Computed values

[r2SCAN+rVV10] (2×2)-O_fcc/Ir(111) at θ_O = 0.25, surface Ir atom (bonded to H and 9 Ir; 1.2 Å below the adsorbate-free surface's top heavy atom) beside reacted HCl (split into Cl (on Ir) and H (on Ir)), coverage 0.98 × 10¹⁴ cm⁻² (remark: other products may be lower): Ir–H bond length = 1.58 Å, d_min(Ir–Ir) = 2.70 Å, length of the longest iridium–iridium bond = 2.73 Å